DFT results

compound & space group & functional & result \\
\hline
Y3Ag4Zn2 & C2/m & DFT (r2SCAN) & Zn-site V_zz 8.34 ×10²¹ V/m²; Zn-site field-gradient asymmetry parameter 0.10; Zn NQCC (absolute value) 24.6 MHz; highest-frequency Zn NQR line 7.37 MHz \\
Hf2Ru3Al & P4/mmm & DFT (r2SCAN) & Hf-site V_zz 1.28 ×10²¹ V/m²; Hf-site field-gradient asymmetry parameter 0.00; Hf NQCC (absolute value) 104 MHz; highest-frequency Hf NQR line 22.4 MHz; Al-site V_zz -0.98 ×10²¹ V/m²; Al-site field-gradient asymmetry parameter 0.00 \\
IrAgZn4 & C2/m & DFT (r2SCAN) & Ag-site V_zz 2.92 ×10²¹ V/m²; Ag-site field-gradient asymmetry parameter 0.44 \\
Pd5AgAs2 & Immm & DFT (r2SCAN) & Ag-site V_zz 4.41 ×10²¹ V/m²; Ag-site field-gradient asymmetry parameter 0.24; As-site V_zz -11.2 ×10²¹ V/m²; As-site field-gradient asymmetry parameter 0.64; As NQCC (absolute value) 83.8 MHz; highest-frequency As NQR line 44.7 MHz \\
HfSnO4 & I4_1/a & DFT (r2SCAN) & O-site V_zz 6.13 ×10²¹ V/m²; O-site field-gradient asymmetry parameter 0.36; O NQCC (absolute value) 3.80 MHz; highest-frequency O NQR line 1.11 MHz \\
Ce3ON2 & Immm & DFT (r2SCAN) & O-site V_zz -0.14 ×10²¹ V/m²; O-site field-gradient asymmetry parameter 0.94; O NQCC (absolute value) 0.087 MHz; highest-frequency O NQR line 0.023 MHz; N-site V_zz -0.11 ×10²¹ V/m²; N-site field-gradient asymmetry parameter 0.71 \\
Y2ScTe & Amm2 & r²SCAN+rVV10 & Sc-site V_zz 2.65 ×10²¹ V/m²; Sc-site field-gradient asymmetry parameter 0.32; Sc NQCC (absolute value) 14.1 MHz; highest-frequency Sc NQR line 2.99 MHz; Te-site V_zz -8.03 ×10²¹ V/m²; Te-site field-gradient asymmetry parameter 0.09 \\
YCo2Ga3 & P6/mmm & DFT (r2SCAN) & Ga-site V_zz -10.3 ×10²¹ V/m²; Ga-site field-gradient asymmetry parameter 0.47; Ga NQCC (absolute value) 42.6 MHz; highest-frequency Ga NQR line 22.1 MHz \\
Sc5SnS4 & I4/m & DFT (r2SCAN) & Sn-site V_zz -0.74 ×10²¹ V/m²; Sn-site field-gradient asymmetry parameter 0.00; S-site V_zz -0.82 ×10²¹ V/m²; S-site field-gradient asymmetry parameter 0.20; S NQCC (absolute value) 1.38 MHz; highest-frequency S NQR line 0.696 MHz \\
BaTcO4Cl & C2/m & DFT (r2SCAN) & Ba-site V_zz -5.26 ×10²¹ V/m²; Ba-site field-gradient asymmetry parameter 0.28; Ba NQCC (absolute value) 30.0 MHz; highest-frequency Ba NQR line 15.2 MHz; Tc-site V_zz -2.79 ×10²¹ V/m²; Tc-site field-gradient asymmetry parameter 0.45 \\
La2Zn2Al & Cmmm & DFT (r2SCAN) & La-site V_zz 15.6 ×10²¹ V/m²; La-site field-gradient asymmetry parameter 0.02; La NQCC (absolute value) 77.7 MHz; highest-frequency La NQR line 16.7 MHz; Zn-site V_zz 5.31 ×10²¹ V/m²; Zn-site field-gradient asymmetry parameter 0.22 \\
BaIr4Ge6 & Fmm2 & DFT (r2SCAN) & Ba-site V_zz 14.7 ×10²¹ V/m²; Ba-site field-gradient asymmetry parameter 0.04; Ba NQCC (absolute value) 84.0 MHz; highest-frequency Ba NQR line 42.0 MHz \\
Ca8RhAg2 & C2/m & DFT (r2SCAN) & Rh-site V_zz -4.04 ×10²¹ V/m²; Rh-site field-gradient asymmetry parameter 0.31; Ag-site V_zz 2.63 ×10²¹ V/m²; Ag-site field-gradient asymmetry parameter 0.92 \\
SrMgPd2Al & I-4m2 & DFT (r2SCAN) & Sr-site V_zz 4.38 ×10²¹ V/m²; Sr-site field-gradient asymmetry parameter 0.00; Sr NQCC (absolute value) 32.3 MHz; highest-frequency Sr NQR line 5.38 MHz; Mg-site V_zz 0.78 ×10²¹ V/m²; Mg-site field-gradient asymmetry parameter 0.00 \\
Pd3Bi2Sb2 & C2/m & DFT (r2SCAN) & Bi-site V_zz -26.6 ×10²¹ V/m²; Bi-site field-gradient asymmetry parameter 0.90; Bi NQCC (absolute value) 271 MHz; highest-frequency Bi NQR line 42.2 MHz; Sb-site V_zz -6.03 ×10²¹ V/m²; Sb-site field-gradient asymmetry parameter 0.33 \\
MnInTaO6 & P4_2nm & r²SCAN+U & Mn-site V_zz 0.50 ×10²¹ V/m²; Mn-site field-gradient asymmetry parameter 0.81; Mn NQCC (absolute value) 3.99 MHz; highest-frequency Mn NQR line 1.09 MHz; In-site V_zz 5.31 ×10²¹ V/m²; In-site field-gradient asymmetry parameter 0.08 \\
YbCd(OH)2Br2 & P3m1 & r²SCAN+rVV10 & Cd-site V_zz 9.44 ×10²¹ V/m²; Cd-site field-gradient asymmetry parameter 0.00 \\
Mg6ZnAl & P-6m2 & DFT (r2SCAN) & Zn-site V_zz -0.62 ×10²¹ V/m²; Zn-site field-gradient asymmetry parameter 0.00; Zn NQCC (absolute value) 1.82 MHz; highest-frequency Zn NQR line 0.545 MHz; Al-site V_zz -0.19 ×10²¹ V/m²; Al-site field-gradient asymmetry parameter 0.00 \\
BaCaPd2In2 & P-3m1 & DFT (r2SCAN) & Ba-site V_zz -5.21 ×10²¹ V/m²; Ba-site field-gradient asymmetry parameter 0.00; Ba NQCC (absolute value) 29.7 MHz; highest-frequency Ba NQR line 14.9 MHz; Ca-site V_zz 2.57 ×10²¹ V/m²; Ca-site field-gradient asymmetry parameter 0.00 \\
SrCaSn(PO4)2 & P2_1/m & DFT (r2SCAN) & Sr-site V_zz -4.66 ×10²¹ V/m²; Sr-site field-gradient asymmetry parameter 0.53; Sr NQCC (absolute value) 34.3 MHz; highest-frequency Sr NQR line 5.59 MHz; Ca-site V_zz -2.17 ×10²¹ V/m²; Ca-site field-gradient asymmetry parameter 0.84 \\
Ba2RhCuN & P4/mmm & r²SCAN+rVV10 & Ba-site V_zz -23.9 ×10²¹ V/m²; Ba-site field-gradient asymmetry parameter 0.02; Ba NQCC (absolute value) 137 MHz; highest-frequency Ba NQR line 68.3 MHz; Rh-site V_zz -17.2 ×10²¹ V/m²; Rh-site field-gradient asymmetry parameter 0.00 \\
V3NiIr2 & Cmmm & DFT (r2SCAN) & Ni-site V_zz 0.37 ×10²¹ V/m²; Ni-site field-gradient asymmetry parameter 0.23; Ni NQCC (absolute value) 1.45 MHz; highest-frequency Ni NQR line 0.732 MHz \\
TlCuNpBr6 & P-31c & r²SCAN+U+rVV10 & Tl-site V_zz -3.66 ×10²¹ V/m²; Tl-site field-gradient asymmetry parameter 0.00; Cu-site V_zz 0.34 ×10²¹ V/m²; Cu-site field-gradient asymmetry parameter 0.00; Cu NQCC (absolute value) 1.79 MHz; highest-frequency Cu NQR line 0.895 MHz \\
MgHf3In4 & Pmna & DFT (r2SCAN) & Mg-site V_zz -1.45 ×10²¹ V/m²; Mg-site field-gradient asymmetry parameter 0.88; Mg NQCC (absolute value) 6.96 MHz; highest-frequency Mg NQR line 1.88 MHz \\
Ca9In4H & I4/m & DFT (r2SCAN) & In-site V_zz -10.2 ×10²¹ V/m²; In-site field-gradient asymmetry parameter 0.89; In NQCC (absolute value) 190 MHz; highest-frequency In NQR line 29.5 MHz; H-site V_zz -0.04 ×10²¹ V/m²; H-site field-gradient asymmetry parameter 0.00 \\
W2Ir5Pd & Amm2 & DFT (r2SCAN) & Pd-site V_zz 1.46 ×10²¹ V/m²; Pd-site field-gradient asymmetry parameter 0.45; Pd NQCC (absolute value) 23.3 MHz; highest-frequency Pd NQR line 6.74 MHz \\
HfFe2P2 & I4/mmm & DFT (r2SCAN) & Hf-site V_zz -11.3 ×10²¹ V/m²; Hf-site field-gradient asymmetry parameter 0.00; Hf NQCC (absolute value) 918 MHz; highest-frequency Hf NQR line 197 MHz; Fe-site V_zz -0.15 ×10²¹ V/m²; Fe-site field-gradient asymmetry parameter 0.00 \\
Ce2TaMoN6 & P2_1/c & DFT (r2SCAN) & Ta-site V_zz -6.94 ×10²¹ V/m²; Ta-site field-gradient asymmetry parameter 0.74; Ta NQCC (absolute value) 532 MHz; highest-frequency Ta NQR line 107 MHz; Mo-site V_zz -4.42 ×10²¹ V/m²; Mo-site field-gradient asymmetry parameter 0.27 \\
CaMgPtGa & Amm2 & DFT (r2SCAN) & Mg-site V_zz 1.52 ×10²¹ V/m²; Mg-site field-gradient asymmetry parameter 0.61; Mg NQCC (absolute value) 7.29 MHz; highest-frequency Mg NQR line 2.06 MHz; Ga-site V_zz 2.67 ×10²¹ V/m²; Ga-site field-gradient asymmetry parameter 0.41 \\
La6Mg2ON & Fm-3m & r²SCAN+rVV10 & La-site V_zz -20.2 ×10²¹ V/m²; La-site field-gradient asymmetry parameter 0.00; La NQCC (absolute value) 101 MHz; highest-frequency La NQR line 21.6 MHz; Mg-site V_zz 0.00 ×10²¹ V/m²; O-site V_zz 0.00 ×10²¹ V/m² \\
SrMnN2 & P2_1/c & DFT (r2SCAN) & Sr-site V_zz -7.22 ×10²¹ V/m²; Sr-site field-gradient asymmetry parameter 0.66; Sr NQCC (absolute value) 53.2 MHz; highest-frequency Sr NQR line 8.56 MHz; Mn-site V_zz -3.64 ×10²¹ V/m²; Mn-site field-gradient asymmetry parameter 0.84 \\
Cr4TiTe8 & P-3m1 & r²SCAN+rVV10 & Ti-site V_zz -2.53 ×10²¹ V/m²; Ti-site field-gradient asymmetry parameter 0.00; Ti NQCC (absolute value) 15.1 MHz; highest-frequency Ti NQR line 3.24 MHz \\